Computed values

PBE run on TmNi2B2C in I4/mmm finished: V/N = 11 Å^3/atom
r2SCAN+rVV10 run on Cu2Ca3O4I2 in I4/mmm, No. 139 finished: V/N = 17 Å^3/atom